Computed values

ScAg2InO4 (P-3m1), (10-10) surface, 14.0 Å film by HSE06 hybrid DFT => calculated band gap 2.0 eV